Calculated properties

Nb2MoO8 (Cmm2), +2% biaxial strain in the (001) plane / DFT (PBEsol) / conduction-band effective mass 0.69 mₑ
triclinic C₆H₁₁NSe₅ (P1), at 6 GPa / r2SCAN+D3(BJ)-ATM / conduction-band effective mass 1.03 mₑ
triclinic C₁₈H₁₀Cl₂O₂S₂ (P1̄), -1.2% uniaxial strain along [100] / r2SCAN+D3(BJ) (remark: doubtful) / conduction-band effective mass 6.18 mₑ
thortveitite-type In2Ge2O7 (C2/m), +1.5% shear strain between [001] and [010] / DFT (PBEsol) / conduction-band effective mass 0.24 mₑ
CO2 (P42/mnm), at 4 GPa / rVV10 (remark: doubtful: two programs disagree under rVV10) / conduction-band effective mass 0.97 mₑ
orthorhombic Fr₃KBr₄ (Cmmm), -1.5% uniaxial strain along [010] / DFT (PBEsol) / conduction-band effective mass 0.33 mₑ
tetragonal Li₂TlAsS₄ (I4̄2m), +1.5% biaxial strain in the (100) plane / DFT (LDA) / conduction-band effective mass 0.98 mₑ
trigonal Hf₂Sn₃S₆Se₄ (P3m1), at 1 GPa / SCAN+rVV10 / conduction-band effective mass 0.53 mₑ
rhombohedral SrPbCl₆ (R3̄) / GLLB-SC / conduction-band effective mass 1.32 mₑ
triclinic C₁₄H₁₀In₂Cl₄O₄ (P1̄) / r2SCAN+D3(BJ) (remark: doubtful) / conduction-band effective mass 3.73 mₑ
monoclinic Li₂CdTe₂ (P2₁/m), at 1.5 GPa / vdW-DF3-opt1 / conduction-band effective mass 0.31 mₑ
monoclinic CsHAs₂MoO₉ (P2₁/c) / mBEEF (remark: doubtful) / conduction-band effective mass 3.15 mₑ
triclinic C₁₀H₁₀Br₂N₂ (P1̄), at 3 GPa / EV93 / conduction-band effective mass 2.13 mₑ
rhombohedral AgNCO (R3m), on the lattice of NaNCO / mBJ / conduction-band effective mass 0.70 mₑ
tetragonal Mg₄HgO₅ (I4/m) / DFT (PBEsol) / conduction-band effective mass 0.28 mₑ
Ca2HfO4 (I4/mmm) / TASK (remark: doubtful) / conduction-band effective mass 0.54 mₑ
orthorhombic Ge₂SSe (Pmn2₁), +0.8% biaxial strain in the (010) plane / DFT (LDA) (remark: doubtful: it relaxed to a cell whose proportions differ from the given one's by over 8%) / conduction-band effective mass 0.19 mₑ
orthorhombic CrSiO₃ (Pmma) / rev-vdW-DF2 (remark: not the ground state) / conduction-band effective mass 0.62 mₑ
rhombohedral LiLa₂FeO₆ (R3̄), -0.75% uniaxial strain along [0001] / DFT (r2SCAN) (remark: not the ground state) / conduction-band effective mass 1.50 mₑ
SnGeS4 (P-42c), on the lattice of SnGeSe4 / TASK / conduction-band effective mass 0.42 mₑ
cubic Pb₂NbIrO₆ (Fm3̄m) / hybrid DFT (HSE06) / conduction-band effective mass 0.28 mₑ
brannerite-type zinc metavanadate, -2% uniaxial strain along [001] / DFT (r2SCAN) (remark: doubtful) / conduction-band effective mass 1.62 mₑ
monoclinic Sc₂Ga₄AlInO₁₂ (C2), +2% uniaxial strain along [100], other dimensions held / DFT (PBEsol) / conduction-band effective mass 0.33 mₑ
monoclinic scandium oxyiodide (C2/m) / HSE06+D3(BJ) / conduction-band effective mass 1.31 mₑ